DFT results

ZrPtIn5 (P4/mmm), Pb substituting for In (11-fold site), 1 in 20 by rMS-RPBEl → density of states within about 0.4 eV of the Fermi energy 0.453 states/eV per atom
orthorhombic PtIr₅W₂ (Amm2) by r2SCAN meta-GGA → density of states within about 0.4 eV of the Fermi energy 0.635 states/eV per atom
monoclinic Ni₄CoSi₁₀ (C2/m), germanium incorporated on the silicon sublattice (site 1 of 5), 1 out of 30 by HSE06 hybrid DFT → density of states within about 0.4 eV of the Fermi energy 0.167 states/eV per atom
CaLa13Zr2 (P4/mmm), far pair by HSEsol → density of states within about 0.4 eV of the Fermi energy 1.225 states/eV per atom
orthorhombic Al₃CuIn₂MgGe₂ (Amm2) by HSE12s → density of states within about 0.4 eV of the Fermi energy 0.312 states/eV per atom, E_mix (ref. Mg₃CuAl₃Ge₂ and In₃CuAl₃Ge₂, both P6̄2m) 13.44 meV/atom
trigonal Co₃Ir₅Ru₄ (P3m1) by SCAN+rVV10 → density of states within about 0.4 eV of the Fermi energy 0.936 states/eV per atom, spin polarisation of the electronic states near the Fermi level -0.40 %, max. atomic spin moment m_s 1.883 μB
MnFe4PdNi4 (P4mm) by HSE06 hybrid DFT (remark: doubtful: it relaxed to a cell whose proportions differ from the given one's by over 8%) → density of states within about 0.4 eV of the Fermi energy 0.295 states/eV per atom, spin polarisation of the electronic states near the Fermi level -26.22 %, max. atomic spin moment m_s 4.249 μB
tetragonal ordered W₀.₅Mo₀.₅Pd₂ (P4/mmm) by r²SCAN+SOC → density of states within about 0.4 eV of the Fermi energy 0.718 states/eV per atom
orthorhombic AlWO₄ (Cmmm) by HSE06 hybrid DFT → density of states within about 0.4 eV of the Fermi energy 0.059 states/eV per atom
tetragonal Al₉Ag₂Ti (P4/mmm), neutral vacancy on the silver sublattice, 48-atom supercell by r²SCAN+D3(BJ) → density of states within about 0.4 eV of the Fermi energy 0.387 states/eV per atom
tetragonal CuBa₂N₂ (I4/mmm), potassium incorporated on the barium sublattice, 1 out of 10 by SCAN+rVV10 → density of states within about 0.4 eV of the Fermi energy 0.611 states/eV per atom
rhombohedral Pd₆Ba₂SiP (R3̄m), neutral phosphorus self-interstitial, 30-atom supercell by DFT-LDA → density of states within about 0.4 eV of the Fermi energy 0.351 states/eV per atom